Co4Si7 (space group R-3m, #166)
functional: r2SCAN
modulus of elasticity in shear: 99 GPa
Young modulus: 257 GPa

Cu3WO6 (space group Pa-3, #205), transition: Néel
functional: r2SCAN+U fit to orders
T_N^MF (total-energy mapping): 70 K
Curie–Weiss temperature ΘCW from exchange parameters fitted to magnetic orderings: -65 K
width of the magnon spectrum from mapping the energies of magnetic orders onto a spin model: 39 meV
spin-wave velocity (total-energy mapping): 4.5 km s⁻¹

ScTiPt2 (space group Cmcm, #63)
functional: r2SCAN
formation enthalpy: -1.15 eV atom⁻¹

Fe2TiAl (space group Fm-3m, #225)
functional: r2SCAN
atomic volume: 12.1 Å^3/atom